DFT results

At the r²SCAN level, P at the symmetric Σ5 (310)[001] tilt GB in W (bcc) (interstitially segregated, 3.15 solute atoms per square nanometre) (remark: the solute changed the boundary's structure) shows a shortest P-W distance of 2.42 Å, a Bader charge of the P solute of -1.42 e and an expansion normal to the boundary, relative to the clean one of 0.24 Å.